Calculated properties

Formula	Symmetry	System	Theory	Remark	Result
SiO2 in the amorphous state	-	one Ne atom	r2SCAN+rVV10	a learned potential made the glass	median over 5 cells of the minimum solution energy (relative to the free gas, negative if bound) -0.16 eV; ΔE_sol with ZPE (most stable site, relative to the free gas, < 0 if bound, median of 5 cells) -0.15 eV
gaseous Co(OH)	-	name: hydroxocobalt	ωB97M-V//ωB97X-D3(BJ)	not checked against measurements; spin-contaminated; not a one-electron transition, so may not be a spectrum's first strong band	vertical IE 8.12 eV
N dangling bond (backed by three Ga) with S in place of the N near the interface of SiO2 on the polar faces of GaN	-	1.0 Å into the GaN from its (000-1) nitrogen-face interface with SiO2 (interface 2)	TASK	one site in one model; one charge is only metastable; the defect moves or rebonds away from this site; the same calculation in HSE06 missed its lab check	E(+2/+1) − EV, with EV of GaN -0.81 eV
gas-phase reaction InF3(py) → InF3 + pyridine	-	py: pyridine	CCSD(T)//PBE0-D3(BJ)	-	bond dissociation enthalpy at 298 K 156.2 kJ mol⁻¹
V_O near an interface of Hf0.5Zr0.5O2/SiO2/Si(001)	-	2.6 Å into the amorphous SiO2 from interface 3, the second interface of SiO2 with Hf0.5Zr0.5O2, at a site bonded to 1 Hf + 1 Si	HISS	one site in one model; the same calculation in HSE06 missed its lab check	effective Hubbard correlation energy U of the defect at charge +1 0.10 eV
In3AlAs4	P-43m	Si on Al's site, an ordered alloy	r2SCAN+rVV10 with HSE06 band edges	this method missed its lab check	maximum stable charge state 1 e; lowest stable charge state q 0.00 e
one Cr atom on free-standing pristine monolayer h-BN, at 6% biaxial tension	-	-	rev-vdW-DF2 on r2SCAN+rVV10 geometries	not checked against measurements; assumes that the spin changes freely	permeation barrier across the sheet, referenced to the landing site 3.64 eV
a single H adatom on bare rutile TiO2(110)	-	-	PBEsol	the same calculation in r2SCAN+rVV10 missed its lab check on barriers; depends on the slab's thickness	minimum activation energy for surface diffusion by hopping 0.944 eV; activation energy for adatom hopping in the second easiest direction 2.022 eV
Mo3Si	Pm-3n	Ti on Mo's site	r2SCAN	-	defect relaxation volume (216-site supercell) -0.1 Å^3; minimum interatomic distance between the defect atom and Mo 2.42 Å; Q_Bader(Ti), defect atom 1.21 e
wurtzite GaN doped with 33.3% Sc on the cation sites	-	(0001) film, equibiaxial strain +3%, one SQS realization, cell contents Ga32Sc16N48	LDA	not checked against measurements	longitudinal wave velocity along the c axis at constant electric displacement 6.68 km/s
AlN (aluminium nitride)	P63mc, No. 186	wurtzite, [0001] tension under constant 2 GPa hydrostatic tensile stress, other stress components relaxed, stress and strain relative to the hydrostatic state	r2SCAN	-	Al-N bond length (most elongated bond of this type) under a tensile strain of 12.5% 2.111 Å; Al-N bond length (most elongated bond of this type) under a tensile strain of 15% 2.194 Å; Al-N bond length (most elongated bond of this type) under a tensile strain of 16.2% 2.242 Å; Al-N bond length (most elongated bond of this type) under a tensile strain of 17.5% 2.295 Å
amorphous Al2O3 with 7.2 OH per 100 Å² of surface	-	reaction OctPO3H2 → C8H18O3P* + H* (by O-H scission; OctPO3H2 = octylphosphonic acid), surface cell area 2.22 nm²	optB88-vdW//r2SCAN+rVV10	not checked against measurements; one patch of a glass that a learned potential made; other bonds change too; the slab has a lower form	adsorbed-product state energy with respect to the isolated reactants (with annealing of the surface) -2.87 eV
the aqueous cleavage of the Si-O bond of Si(OSiH3)2(OH)-OSiH3 (a cluster model of SiO2) by HCl	-	3 further explicit waters, etchant at 1 mol/L, its parts already together, an alternative to the lowest path found, associative path	ωB97M-V/SMD//B3LYP-D4	this method missed its lab check	Gibbs free energy of activation ΔG‡ at 25 °C for the greatest climb from the reactants or any previously reached minimum 88.8 kJ mol⁻¹
β-trisilicon tetranitride	-	antimony substituting for silicon, charge 0, spin 1/2, about Cs symmetry, nucleus: Sb with 4 N at 1.99 to 2.03 Å, part of the defect and with the most spin	r2SCAN on HSE06 geometries	this charge is never the stable one	electric quadrupole coupling eQV_zz/h of the antimony-121 nucleus -109 MHz; Voronoi spin population of the atom 0.322 electrons
bimolecular surface reaction of MoBr4 and AlH2 adsorbates to AlH2Br and MoBr3 adsorbates on the (110) face of molybdenum	-	-	RPBE//rev-vdW-DF2	the barrier may be far too high, as the path may not begin at the reactant's lowest pose; only an estimate, as no saddle converged; a reactant or product has no intact minimum	ΔE‡ from the separately adsorbed reactants 0.35 eV
the aqueous cleavage of the Si-N bond of Si(NH2)2F-NHSiH3 (a cluster model of silicon nitride) by NH2OH (by its O)	-	3 further explicit waters, etchant at 1 mol/L, associative path	ωB97M-V/SMD//B3LYP-D4	this method missed its lab check	electronic energy of the sixth intermediate relative to the separated reactants (adduct) -72.1 kJ/mol; electronic energy of the seventh transition state relative to the separated reactants (H transfer) -64.2 kJ/mol; electronic energy of the seventh intermediate relative to the separated reactants (adduct) -80.8 kJ/mol; electronic energy of the eighth transition state relative to the separated reactants (Si-N breaks) -62.1 kJ/mol; electronic energy ΔE of the product complex referenced to the free reactants -101.1 kJ mol⁻¹